Computed values

When a film, in (001) orientation, of PdNi (about 9 Å thick ({311} on the underlying cubic axes)) is calculated with DFT (PBEsol), the net moment is 0.5 μB/atom.
We ran TASK on FrGaS2 (No. 15) (remark: doubtful) and found that its mean electron mass is 0.95 m_e.
When the (110) facet of La2Ni (No. 12) (14.0 Å film) is calculated with HISS (remark: doubtful: the cells may differ in a second way, such as a distortion that only some of them made, so their differences needn't come from the stated change), the work function is 2.8 eV.
When the (11-20) facet of VTlF2 (No. 166) (4.9 Å film) is calculated with r2SCAN meta-GGA, the surface energy is 0.7 J/m2.
We ran r2SCAN+SOC on the (110) facet of TaW5 (No. 12) (9.0 Å film) and found that its work function is 4.1 eV.
When the (0001) facet of Pt (No. 194) (11.5 Å film) is calculated with DFT (PBEsol), the density of states within about 0.4 eV of the Fermi level is 1.658 states/eV per atom.
When the (001) facet of layered perovskite Sr2RuO4 (19.0 Å film) is calculated with r2SCAN meta-GGA, the work function is 2.5 eV.
We ran MACE-MPA-0 (machine-learned potential) on the (100) facet of Cr2MnZnF8 (No. 12) (3.4 Å film) (remark: not the ground state) and found that its surface energy is 0.6 J/m2.